[r2SCAN meta-GGA] trigonal Ag₂Al₆CoRu [P3m1, no. 156], constrained to the RuCoCu₂Al₆ lattice: mean distance to the closest neighbouring atom = 2.417 Å, mean bond length between the Ag site and its 11 nearest neighbours = 2.650 Å
[r2SCAN meta-GGA] rhombohedral Al₅As₄In₂Sb₃ [R3m, no. 160], constrained to the Ga₂Al₅As₄Sb₃ lattice: mean distance to the closest neighbouring atom = 2.488 Å, mean bond length between the In site and its 4 nearest neighbours = 2.658 Å
[r2SCAN meta-GGA] tetragonal ordered Al₀.₅Ga₀.₅AsN₂ [I4̄, no. 82], constrained to the AlIn₂GaN₄ lattice: mean distance to the closest neighbouring atom = 1.969 Å, mean bond length between the As site and its 4 nearest neighbours = 2.168 Å
[HSE06+D3] Sb2AsS2 [C2/m], +4.5% biaxial strain in the (100) plane, other dimensions held: mean distance to the closest neighbouring atom = 2.443 Å, shortest As–X distance (X in the first shell) = 2.430 Å, longest As–X distance (X = first-shell neighbor) = 2.724 Å
[DFT (PBEsol)] rhombohedral CoNi₇ [R3̄m, no. 166], constrained to the Fe₇Co lattice: mean distance to the closest neighbouring atom = 2.418 Å, mean bond length between the Ni site and its 8 nearest neighbours = 2.421 Å
[r2SCAN meta-GGA] rhombohedral CaSScSe [R3m, no. 160], constrained to the CaYSeS lattice: mean distance to the closest neighbouring atom = 2.795 Å, mean bond length between the Sc site and its 6 nearest neighbours = 2.782 Å
[r2SCAN meta-GGA] hexagonal MoP₂V [P6₃/mmc, no. 194], constrained to the MnMoP₂ lattice: mean distance to the closest neighbouring atom = 2.394 Å, mean bond length between the V site and its 6 nearest neighbours = 2.379 Å
[r2SCAN meta-GGA] monoclinic Ca₂Ga₄LaSi₄Y [C2/m, no. 12], constrained to the Ca₂LaYAl₄Si₄ lattice: mean distance to the closest neighbouring atom = 2.650 Å, mean bond length between the Ga site and its 3 nearest neighbours = 2.434 Å
[DFT (PBEsol)] tetragonal CoPd₂Re [I4/mmm, no. 139], constrained to the MnPd₂Co lattice: mean distance to the closest neighbouring atom = 2.650 Å, mean bond length between the Re site and its 12 nearest neighbours = 2.662 Å
[r2SCAN meta-GGA] hexagonal CoS₂Ti₆ [P6̄2m, no. 189], +1.8% shear, axes [0001] and [11̄00]: mean distance to the closest neighbouring atom = 2.480 Å, shortest Co–X distance (X in the first shell) = 2.353 Å, longest Co–X distance (X = first-shell neighbor) = 2.390 Å
[r2SCAN meta-GGA] Mg2Cu3SbO6 [R-3c], -2.4% biaxial strain in the (10-10) plane, other dimensions held: mean distance to the closest neighbouring atom = 1.857 Å, shortest Cu–X distance (X in the first shell) = 1.807 Å, longest Cu–X distance (X = first-shell neighbor) = 1.807 Å
[HSE06 hybrid DFT] CsRb2Ag3As2 [R-3m], -4.5% biaxial strain in the (0001) plane, other dimensions held: mean distance to the closest neighbouring atom = 2.929 Å, shortest As–X distance (X in the first shell) = 2.540 Å, longest As–X distance (X = first-shell neighbor) = 2.540 Å